beta-trisilicon tetranitride [No. 176], P in an interstitial position, defect charge +2, spin moment 1 μB, 1×10²⁰ defects per cm³, 300 K, BTE-RTA, phonon-electron scattering not included
functional: HSE06 (partly with r2SCAN force constants) + T-matrix and Boltzmann transport
remark: the same calculation in r2SCAN missed its lab check on dopants that give free carriers; the defect's scattering is probably a little low; leaves out scattering by the defect's spin or reorientation; this method makes the pure crystal's conductivity far too high
phonon frequency (below which 50% of the heat is carried): 3.5 THz
phonon mean free path (below which 50% of the heat is carried): 260 nm

Pd/Al(111) (single adatom)
functional: r2SCAN+rVV10
remark: this method missed its lab check on metal adatoms
adsorption energy from the free atom (negative if bound): -4.587 eV

tungsten monocarbide [No. 187], solute Ge atoms, chemical potentials bounded by the elemental phases or spontaneous vacancy formation, competing compounds not considered
functional: RPBE on r2SCAN geometries
remark: the same calculation in r2SCAN missed its lab check
equilibrium activation energy of diffusion by W vacancies, from its most stable site (W-rich): 9.71 eV
equilibrium activation energy of diffusion by C vacancies, from its most stable site (W-rich): 5.28 eV
equilibrium activation energy of diffusion by W vacancies, from its most stable site (C-rich): 8.49 eV
equilibrium activation energy of diffusion by C vacancies, from its most stable site (C-rich): 5.68 eV

gaseous Zr(NMe2)2(OH), name: bis(dimethylamido)(hydroxo)zirconium
functional: G0W0@ωB97X-D3(BJ)//ωB97X-D3(BJ)
remark: not checked against measurements
binding energy of occupied level 13 (counted from the highest, with levels of like energy grouped): 15.3 eV
binding energy of occupied level 14 (counted from the highest, with levels of like energy grouped): 15.3 eV
binding energy of occupied level 15 (counted from the highest, with levels of like energy grouped): 15.7 eV
binding energy of occupied level 16 (counted from the highest, with levels of like energy grouped): 16.2 eV
binding energy of occupied level 17 (counted from the highest, with levels of like energy grouped): 19.7 eV
binding energy of occupied level 18 (counted from the highest, with levels of like energy grouped): 22.7 eV

the aqueous cleavage of the Si-O bond of Si(CH3)2(OH)-OSiH3 (a cluster model of a low-k organosilicate) by two HF, 3 further explicit waters, etchant at 1 mol/L, its parts already together, associative path
functional: LC-ωPBE-D3(BJ)/SMD//B3LYP-D4
remark: this method missed its lab check
Gibbs energy of the reactant complex relative to the separated reactants (25 °C): 24.6 kJ/mol
Gibbs energy of the first transition state relative to the separated reactants (Si-F forms and 4 H transfers, 25 °C): 76.7 kJ/mol
Gibbs energy of the intermediate relative to the separated reactants (adduct, 25 °C): 53.0 kJ/mol
Gibbs energy of the second transition state relative to the separated reactants (Si-O breaks and 2 H transfers, 25 °C): 78.5 kJ/mol
Gibbs energy of the product complex relative to the separated reactants (25 °C): 18.6 kJ/mol

dissociation of adsorbed CH3CH2NCH2 into CH2CH2NCH2* and H* on Al-terminated Ni2Al3(10-11)
functional: harmonic transition-state theory on r2SCAN+rVV10//rev-vdW-DF2
remark: the same calculation in rev-vdW-DF2 missed its lab check on barriers
log10 of the forward rate constant in s⁻¹ (200 °C): -4.1
log10 of the forward rate constant in s⁻¹ (300 °C): -1.2
log10 of the forward rate constant in s⁻¹ (400 °C): 0.8
log10 of the backward rate constant in s⁻¹ (300 °C, per site at unit coverages): -1.3
log10 of the reaction probability per collision from the gas (300 °C): 0.0

H-saturated Ge(111) (one H bonded to each top Ge atom) after 1.6 H per nm² has been adsorbed, reaction 1/2 H2(g) → H(surface), 1.25 nm² slab cell
functional: RPBE//r2SCAN+rVV10
remark: r2SCAN+rVV10 missed its lab check on metals; a rebuilt layer, which a real surface needn't reach
mean reaction energy (from zero up to this coverage): 0.43 eV

bare RuAl(110), ordered monolayer of the carboxylic acid C7H6O2 (R-COOH → RCOO* + ½ H2, R = phenyl), 3.19 molecules per nm², 2 per cell
functional: r2SCAN+rVV10 on rev-vdW-DF2 geometries
remark: not checked against measurements; r2SCAN+rVV10's magnetism here may be an artefact; a carboxylate has bent over, and binds through its carbon too; a ring has leant over, and binds through its carbons
reaction energy per molecule (from the uncoated surface and the gas, negative if favourable): -1.95 eV

low-cristobalite SiO2(101) carrying 2.4 TMS-capped sites (OSiMe3) and 2.4 OH per nm², reaction O-H* + AlMe3 → O-AlMe2* + CH4 (first ligand exchange), A_cell = 1.63 nm²
functional: transition-state theory on r2SCAN+rVV10
remark: this method missed its lab check on barriers
log10 of the rate constant of crossing the barrier in s⁻¹ (from the adsorbed state, 400 °C): 8.4

carborundum [No. 186], oxygen interstitial at the 90-degree Si-core basal-plane Shockley partial, 4H polytype, Burgers vector 1/3⟨1-100⟩, line along ⟨11-20⟩, glide plane (0001), core structure: glide set, with the single-period reconstruction, one defect per 12.3 Å of line
functional: HSE06 on r2SCAN geometries
remark: the same calculation in r2SCAN missed its lab check in Si; the clean core has a lower form, which was corrected for
binding energy to the dislocation (positive if they attract, charge 0): 3.59 eV

the reaction HCOOH* → HCO* + OH* on Rh(111) precovered with 1.9 (Cp) per nm², 1.57 nm² cell
functional: harmonic transition-state theory on rev-vdW-DF2
remark: this method missed its lab check on clean surfaces' barriers
log10 of the backward rate constant in s⁻¹ (300 °C, per site at unit coverages): 8.3

molybdenum [No. 229], random substitution of molybdenum by chlorine, 12.0 defects per 100 lattice sites
functional: GGA-PBEsol
remark: many defects may have changed form on relaxing
density of states at the Fermi level: 0.66 states/(eV atom)

clean AlN(10-10), reaction PH3(g) → PH2* + H* (dissociative adsorption; PH2 goes to the Al atom and H to the N atom) at two top atoms that face each other across a trough (bare Al and bare N), 1.23 nm² cell
functional: transition-state theory on RPBE//r2SCAN+rVV10
remark: r2SCAN+rVV10 missed its lab check on barriers
log10 of the rate constant of crossing the barrier in s⁻¹ (from the adsorbed state, 1100 °C): 12.3
log10 of the rate constant of crossing the barrier in s⁻¹ (from the adsorbed state, 1350 °C): 12.5
log10 of the rate constant of crossing the barrier in s⁻¹ (from the adsorbed state, 1600 °C): 12.6

silicon (amorphous, hydrogenated, 10 at.% H, cell formula H12Si108), reaction Si-H + CH3OH → Si-OCH3 + H2 of one molecule with one Si-H bond, lowest value found among bonds of this type
functional: r2SCAN+rVV10
remark: barely checked against measurements; a learned potential made the glass; some cells of the glass have a lower form; probably about 0.2 eV too low, to judge by coupled cluster on molecules
transition-state energy (relative to the free gas and the empty glass): 1.17 eV

zircon (ZrSiO4), N–N complex (N(O)–N(O)), charge +1, spin 1/2, about C1 symmetry, nucleus: N with 1 N at 1.36 Å, 1 Si at 1.78 Å and 1 Zr at 2.16 Å, part of the defect and with the most spin
functional: HSE06
remark: a lower, rearranged state exists
net p spin on the atom (in its PAW sphere): 0.392 electrons

zinc-blende GaP [F-43m], Mg on Ga's site next to a vacancy of P, charge +2, atom: Mg with 3 P at 2.41 Å, part of the defect
functional: HSE06 ΔSCF on r2SCAN geometries
remark: such values missed their lab check, which had only other elements; one k-point can split like atoms by about 0.3 eV; the frozen core may make Mg's shifts 10 to 20% too large
core-level Mg 2p binding-energy shift (relative to Mg on Ga's site at charge -1): 1.71 eV

P42/nmc tetragonal HfO2, Ag on 6.25% of cation sites, compensating O vacancies on 4.69% of O sites, zero stress, one Hf30Ag2O61 special quasirandom structure (SQS)
functional: HSE06
remark: not checked against measurements; the tetragonal cell is distorted, and is tetragonal only on average
computed band gap (counting any defect levels): 4.3 eV

SrZrO3-based perovskite alloy with 1 Na on the Sr sublattice and 1 F on the O sublattice per 8 formula units, lowest in energy of the configurations tested, no applied stress, space group Pm
functional: r2SCAN+rVV10
remark: not checked against measurements
largest displacement of O from its ideal site: 0.56 Å
largest displacement of F from its ideal site: 0.59 Å

amorphous In-Ga-Zn oxide (In:Ga:Zn = 3:1:1), O atom (bonded to 3 In and 1 Zn; 2.87 Å from the defect) at an O vacancy (charge +2; the missing O was bonded to 2 In, 1 Ga and 1 Zn; nearest metals Zn at 2.3 Å, In at 2.5 Å, In at 2.7 Å, Ga at 2.9 Å and In at 3.1 Å)
functional: LAK on r2SCAN geometries
remark: such values missed their lab check; a learned potential made the glass
quadrupole coupling C_Q of ¹⁷O: 1.34 MHz

(111) BaF2 surface, ligand transfer F* + Hacac → acac* + HF, which hands acac to a top Ba atom (originally bonded to 7 F), 1.48 nm² slab cell
functional: transition-state theory on RPBE//r2SCAN+rVV10
remark: r2SCAN+rVV10 missed its lab check on barriers; a lower path may exist; the products lie above the transition state
log10 of the rate of crossing the barrier in s⁻¹ (from the gas at 1 Torr, per free site, 150 °C): -12.0
log10 of the rate of crossing the barrier in s⁻¹ (from the gas at 1 Torr, per free site, 250 °C): -9.5
log10 of the rate of crossing the barrier in s⁻¹ (from the gas at 1 Torr, per free site, 350 °C): -7.8

Y on Cu's site in amorphous Cu50Ta50, mean over sites
functional: r²SCAN
remark: not checked against measurements; a learned potential made the glass; some hops differ from the host atom's; only 2 sites gave a value; sites were chosen for an easy hop of the host's atom
binding energy to a neighbouring Cu vacancy (positive if they attract): 0.93 eV

diamond (carbon), Al–O complex (Al(C)–O(C)), charge -2, spin 1/2, about C1 symmetry, nucleus: O with 1 C at 1.29 Å and 1 Al at 1.64 Å, part of the defect, 1.88 Å from the atom with the most spin
functional: HSE06
isotropic ¹⁷O hyperfine coupling a: -220 MHz
axial ¹⁷O hyperfine coupling b (A∥ = a + 2b): -15.4 MHz
quadrupole coupling eQVzz/h of ¹⁷O: -9.92 MHz
field-gradient asymmetry η: 0.41
net spin on the atom (in its Voronoi cell): 0.115 electrons
net s spin on the atom (in its PAW sphere): 0.024 electrons

tetragonal (P4mm) BaTiO3(001) sandwiched between short-circuited Fe(001) electrodes, 16 cation planes thick, ending in TiO2 below and BaO above, bcc Fe strained to fit the film, abrupt single-domain model, polarized away from the top interface, reached by spontaneous reversal from the opposite polarity
functional: PBEsol with a finer k-mesh on r2SCAN+rVV10 geometries
remark: the same calculation in HSE06 missed its lab check; carriers spilled into the film in r2SCAN+rVV10, so barriers and fields reflect a pinned band edge, not the interface
electron barrier (interface that the polarization points away from): -0.05 eV
electron barrier (interface that the polarization points toward): -0.12 eV
hole barrier (interface that the polarization points away from): 1.88 eV
hole barrier (interface that the polarization points toward): 1.94 eV

o-hafnium(IV) oxide [No. 29], F–Mg complex (F(O)–Mg(Hf)), charge 0, spin 1/2, on the O site with 3 Hf at a mean 2.10 Å, about C1 symmetry, nucleus: Hf with 7 O at 2.02 to 2.27 Å, 2.27 Å from the atom with the most spin
functional: PBEsol on HSE06 geometries
remark: this charge is never the stable one; the electron may be partly the host's own; the isotropic part lacks core polarization
isotropic ¹⁷⁷Hf hyperfine coupling a: -12.0 MHz
axial ¹⁷⁷Hf hyperfine coupling b (A∥ = a + 2b): -0.34 MHz

gas-phase dissociative electron attachment e⁻ + La(NH2)(OEt)2 → La(OEt)2⁻ + NH2
functional: PBE0-D3(BJ)//ωB97X-D3(BJ)
remark: not checked against measurements
thermochemical threshold energy at 0 K: 3.15 eV

near-interface Mo vacancy in the amorphous HfO2/monolayer MoS2 stack, interface 2, 3.1 Å into the single-layer MoS2, bonded to 6 S
functional: HSE06+D3(BJ)
remark: one site in one model; shallow levels aren't counted; the carrier is trapped on other atoms nearby; a broken-symmetry spin state
stable charge with the Fermi level at the VBM of monolayer MoS2: 4 e
stable charge with the Fermi level at the CBM of monolayer MoS2: -2 e

aqueous conversion of [Sr(C2HO4)(H2O)6]⁺ (dodecahedral, singlet, ligand bound by 2 carboxyl O, protonated at carboxyl O) to [Sr(C2HO4)(H2O)5]⁺ (pentagonal bipyramidal, singlet, ligand bound by 2 carboxyl O, protonated at carboxyl O), balanced by liquid water; ligand, in any protonation state: oxalate
functional: PBE0-D3(BJ)/SMD//B3LYP-D4 with no outer waters
remark: not checked against measurements
standard Gibbs energy change at 25 °C: 7.1 kJ/mol

In2O3 (Ia-3) with P on 6.25% of the In sites (1.9×10²¹ cm⁻³), periodic array of neutral dopants, site beside 6 O, at the undoped r2SCAN lattice, site symmetry 2, no spin-orbit coupling
functional: r²SCAN
remark: the same calculation in HSE06 missed its lab check; the host is distorted throughout the cell
optical effective mass of the electrons: 0.756 m_e
unscreened plasma energy: 2.64 eV

amorphous 1:2:1 indium-gallium-zinc oxide, Ga atom (bonded to 4 O and 1 H; to 4 O without the defect; 1.75 Å from the defect) at an O vacancy with one H 3.9 Å away (charge -1; as H on metal; the missing O was bonded to 1 In, 2 Ga and 1 Zn; the metals nearest to the vacant site are Ga at 1.8 Å, In at 2.0 Å, In at 2.2 Å, Zn at 2.5 Å and In at 3.2 Å)
functional: r²SCAN
remark: such values missed their lab check; a learned potential made the glass; the structure isn't a minimum in HSE06; metals trap two of the electrons, and in HSE06 such forms are almost never as stable as charge +1
quadrupole coupling C_Q of ⁷¹Ga: 11.6 MHz
field-gradient asymmetry η: 0.57

Pt_2 cluster on the bare buckled-dimer Si(100) surface in its p(2×2) cell, minimum-energy geometry found, adsorbate–surface reaction allowed
functional: GGA-PBEsol
remark: the same calculation in r2SCAN+rVV10 missed its lab check; an atom lies within the surface; it reacts with the surface, and a lower structure may well be missing; the program warned about an electronic state
binding energy per atom against free atoms (positive if bound): 6.91 eV

the gas-phase oxidative addition Rh(C2H4)2(acac) + GeH4 → RhH(C2H4)2(GeH3)(acac), acac: acetylacetonate
functional: PBE0-D3(BJ)//ωB97X-D3(BJ)
remark: the same calculation in ωB97M-V missed its lab check on activation energies
activation enthalpy at 298 K (from separated reactants, singlet path): 30.9 kJ/mol

dititanium nitride [No. 136], migration of the Br interstitial, in the direction of most rapid transport, [001]
functional: r2SCAN+rVV10 + harmonic transition-state theory on rescaled r2SCAN geometries and vibrations
remark: not checked against measurements; the small cell strains the saddle, raising its energy; one saddle of the network is mostly a move of host atoms, with an assumed prefactor; rough, as the barrier is comparable to kT
log10 of the diffusivity in m²/s (100 °C): -8.3
log10 of the diffusivity in m²/s (400 °C): -7.9
log10 of the diffusivity in m²/s (800 °C): -7.7
activation energy of diffusion (Arrhenius slope at 400 °C): 0.06 eV
log10 of the diffusion prefactor D0 in m²/s (400 °C): -7.5